Q: What does PBEsol ΔSCF on r2SCAN+rVV10 geometries give for a surface O atom (bonded to Si, and to Zr of the adsorbate; 0.4 Å below the adsorbate-free surface's top heavy atom) beside reacted Zr(NEtMe)4 (split into C9H24N3Zr (on O and Si) and C3H8N (on Si)) on dried amorphous SiO2, with strained, exposed Si and 1.4 free OH per nm² (coverage 0.69 per nm²) (remark: its lab check passed, but had no case like this; one small patch, and a learned potential made the glass; the surface is metastable, as it has a lower form; other products may be lower)?
A: The O 1s core-level binding energy (CLBE, from the surface's pre-adsorption vacuum level, aligned to one measured peak) is 535.43 eV and the XPS chemical shift of O 1s from the substrate component is -2.74 eV.